First-principles data

| Crystal | Symmetry | System | Theory | Calculated min. direct gap [eV] |
|---|---|---|---|---|
| C₂₃H₁₁F₅O₂S₂ | P-1, No. 2 | 1 GPa | sX-LDA | 1.736 |